TMS-functionalized α-cristobalite SiO₂(101) with 2.4 O-TMS and 2.4 OH per nm², C atom (in a molecule with no bond to the surface; bonded to H, O and C) of intact adsorbed butanal, adsorption density 0.61 nm⁻² by PBEsol ΔSCF on r2SCAN+rVV10 geometries (remark: its lab check passed, but had no case like this; one of several forms of this termination; at best metastable, as a reacted form is lower; less sure, as electrons probably drifted into a level that the hole pulls down) => C 1s binding energy (referenced to the vacuum level of the adsorbate-free surface, calibrated to one measured line) 292.65 eV